Computed values

Task: estimate the DFT (LDA) result for a Te_Se center in trigonal K3NaSe2O8 (1/6 substitution).
Answer: calculated maximum bandgap in the neighbourhood of the Fermi energy 3.259 eV and calculated E_LUMO − E_HOMO 3.259 eV

Q: What does DFT-r2SCAN give for Zn substituting for Al in A15 Nb3Al (Pm-3n) (1 in 8)?
A: The DOS within ~0.4 eV of E_F is 1.167 states/eV per atom.

Q: What does DFT (LDA) give for a F_O center (next to 3 Mg and 3 Zn) in MgZnO2 (#166) (1/16 substitution) (remark: doubtful: it includes the strain energy of another functional's geometry)?
A: The energy of substitution is 1.0 eV.

Task: estimate the DFT-r2SCAN result for HfSiC2 (P3m1).
Answer: calculated maximum bandgap in the neighbourhood of the Fermi energy 1.196 eV and calculated E_LUMO − E_HOMO 1.196 eV

Q: What does mBJ give for Mg2Cd3O5 (#12)?
A: The calculated maximum bandgap in the neighbourhood of the Fermi energy is 2.297 eV and the calculated E_LUMO − E_HOMO is 2.297 eV.

Q: What does MACE-MPA-0 (machine-learned potential) give for a neutral V_O center (site 1 of 4) in andalusite (Al2SiO5) (32-atom host supercell, chemical potentials taken from the elemental phases)?
A: The formation enthalpy is 6.4 eV.

Q: What does DFT-PBEsol give for a Fe_Co center (next to 6 Co) in Ti3Mo3Co7 (#160) (14.3% Fe substitution)?
A: The DOS within ~0.4 eV of E_F is 1.282 states/eV per atom, the spin polarisation near the Fermi level is -1.20 %, the total spin magnetic moment of the cell is 1.578 μB and the largest on-site spin moment is 1.149 μB.

Q: What does vdW-DF-C09 give for the CoAuAgGa(110) surface (#99) (6.1 Å thick)?
A: The DOS within ~0.2 eV of E_F is 0.709 states/eV per atom.